Computed values

[r2SCAN] Ti4Pt4In2BiSb in I-4, tetragonal: harmonic average of the effective mass of holes over crystal directions = 0.732 m0, highest Γ-point phonon frequency of the simulation cell = 258.6 1/cm, enthalpy of mixing ΔH_mix from the I-42d end members Ti2Pt2InSb and Ti2Pt2InBi = 0.766 meV atom⁻¹